Calculated properties

Within r2SCAN meta-GGA, Y2Cr3Sn5 (Pmmn) is found to have a magnetic moment per atom of 0.35 μB per atom.
Pt3CaP2F2 (P1) was studied in r2SCAN meta-GGA, where its magnetic moment per atom equals 0.00 μB per atom.
VHf2 (I4/mcm) was studied in r2SCAN meta-GGA, where its magnetic moment per atom equals 0.00 μB per atom.
Within r2SCAN+rVV10, SnSF2 (P-1) is found to have a magnetic moment per atom of 0.00 μB per atom.